Computed values

Compound & Symmetry & Functional & Maximum phonon frequency at Γ with the non-analytical term correction [cm⁻¹] \\
\hline
K4Nb6O17 & Pna21 & r2SCAN+rVV10 & 945 \\